| formula | theory | remark | result |
|---|---|---|---|
| cubic HfRu (111)/rhombohedral Ca₂AsI (0001) stack | r2SCAN+rVV10 | - | shortest interfacial contact distance 2.81 Å; interface dipole potential -0.0949 eV |
| W(110) on ZnO(11−20) (wurtzite structure) | r2SCAN+rVV10 | this method failed a lab check: a work of adhesion's change between two substrates | work of separation (WoS) 2.48 J m-2; work of adhesion Wad (at most 2γ_metal) 2.48 J m-2; wetting angle 112 degrees |